DFT results

ScHgGaAl in Pmmm; r²SCAN+SOC; volume: 18.2 Å^3/atom